1. excess chlorine atom in a-W64B20N16, ensemble average over cells: r²SCAN on a learned potential's geometries (remark: a learned potential made the glass; too high, as those sites weren't relaxed in DFT) median energy of its other sites above the most stable 4.24 eV